{"formula": "atomic H adsorbed on Al/Rh-terminated RhAl(110) precovered with 11.9 F per nm²", "case": "1.01 nm² cell", "xc": "rev-vdW-DF2", "remark": "the surface itself rearranges; an adsorbed state may be short-lived; the layer has a lower arrangement that the search missed; may include a further rebuilding of the surface", "nearest-neighbour H_ads–Rh_surf distance [Å]": 1.81}
{"formula": "atomic H on the (111) facet of Rh precovered with 1.9 MeCp ligands per square nanometre", "case": "cell cross-section 1.57 nm^2", "xc": "rev-vdW-DF2", "nearest-neighbour H_ads–Rh_surf distance [Å]": 1.85}